First-principles data

Q: What does r2SCAN+rVV10 give for initially bare Pd(100), after adsorbing 9.9 Cl per nm² (1.21 nm² cell) (remark: from a provisional projection; its electronic state is in doubt; r2SCAN+rVV10's magnetism here may be an artefact)?
A: The pre-modification mean ICOHP of the Pd-Pd back bonds that survive, at surface Pd that becomes bonded to 2 added Cl is -0.94 eV and the mean ICOHP of the intact Pd–Pd back bonds after modification, for surface Pd bonded to 2 added Cl is -0.81 eV.